Simulation summary

* dissociative electron attachment to gas-phase RuH<sub>2</sub>(CO)<sub>2</sub> yielding H⁻ and RuH(CO)<sub>2</sub>: B2GP-PLYP-D3(BJ)//ωB97X-D3(BJ) (remark: not checked against measurements) thermochemical threshold energy at 0 K 2.42 eV
* the gas-phase dissociative ionization e⁻ + HCOCl → CHCl + O⁺ + 2 e⁻: r2SCAN-D4//ωB97X-D3(BJ) (remark: not checked against measurements; a ground state's spin is unsure) thermochemical threshold energy at 0 K 21.47 eV
* gas-phase dissociative ionization e⁻ + GaMe(PH3) → Ga(PH3) + CH3⁺ + 2 e⁻: CCSD(T)//ωB97X-D3(BJ) (remark: not checked against measurements) thermochemical threshold energy at 0 K 12.41 eV
* gas-phase ion-pair formation e⁻ + Hf(CH2Ph)Cl3 → Hf(CH2Ph)Cl2⁺ (rearranged) + Cl⁻ + e⁻: PBE0-D3(BJ)//ωB97X-D3(BJ) (remark: not checked against measurements) thermochemical threshold energy at 0 K 7.19 eV